Simulation summary

According to DFT-r2SCAN, ordered MnAl2.5Ga0.5 (#58) has a net spin moment of 0.25 μ_B/atom.